DFT results

Formula; Space group; System; Method; Remark; Formation energy [eV]
W2SeTe3; P-6m2, hexagonal; neutral selenium-on-tellurium antisite (site 2 of 3), 48-atom supercell, referenced to the pure elements; r2SCAN+rVV10; -; -0.8
UPb2TeO8; P21/c, monoclinic; neutral lead monovacancy, 24-atom supercell, referenced to the pure elements; HSE06; doubtful: it includes the strain energy of another functional's geometry; 5.3
La-Cu-Zn-In compound La2Cu4Zn3In; P-4m2, tetragonal; neutral copper monovacancy (site 2 of 3), 30-atom supercell, referenced to the pure elements; r²SCAN; -; 0.4
SnSSe; C2; neutral Sn-on-Se antisite, 36-atom cell, from the pure elements; r²SCAN; doubtful: it includes the strain energy of another functional's geometry; 1.2
Y2Pd6B; P4/mmm; neutral Pd vacancy (13-fold site), 36-atom cell, from the pure elements; LDA; doubtful: it includes the strain energy of another functional's geometry; 2.3
cesium nickel bromide CsNiBr3; P63/mmc, hexagonal; neutral bromine monovacancy, 30-atom supercell, referenced to the pure elements; PET-OMat-S (machine-learned potential); -; 1.4
Ti-V-Sn compound TiV2Sn; P42/mmc, tetragonal; neutral titanium monovacancy, 32-atom supercell, referenced to the pure elements; r²SCAN; -; 1.3
Co2GeSi; R3, rhombohedral; neutral cobalt monovacancy (site 3 of 4), 32-atom supercell, referenced to the pure elements; HSE06; doubtful: it includes the strain energy of another functional's geometry; 0.6